First-principles data

PBE+D3(BJ) gives a sheet of ZrTe2 (two layers, parallel, Te over Zr) a DOS near EF (about ±0.2 eV) of 0.321 states/eV per atom and a bilayer E_bind per unit area of 0.439 J m-2.
DFT (PBEsol) gives MgZnCd2Te4 in Pmm2 (1 + 1 superlattice) a bulk modulus of 42 GPa.
SevenNet-l3i5 (machine-learned potential) gives HfTiN in No. 113 (superlattice with 2/2 periodicity) a cell volume per atom of 14.1 Å³ per atom.
DFT (PBEsol) gives Ge2SiCAs4O2 in P1 (2 + 2 superlattice) an electron effective mass of 0.52 mₑ.
MACE-MPA-0 (machine-learned potential) predicts that HfNbCN in No. 160 (superlattice with 4/4 periodicity) has a cell volume per atom of 11.6 Å³ per atom.
PET-OMat-S (machine-learned potential) gives GeSi₂ in No. 141 a C44 of 67.55 GPa, a VRH Poisson's ratio of 0.206, a calculated Vickers hardness (empirical relation) of 8.409 GPa, a vL (polycrystal) of 6.714 km/s, a transverse wave speed cT in a polycrystalline solid of 4.086 km/s and a Debye temperature from elastic wave velocities of 484.2 K.
MACE-MPA-0 (machine-learned potential) gives Mg₂CdAs₂ in No. 115 a bulk modulus of 53 GPa.
DFT-LDA predicts that a sheet of NiClBr (two layers, turned 180°, Cl over Cl) (remark: doubtful) has an electron affinity χ of 5.28 eV.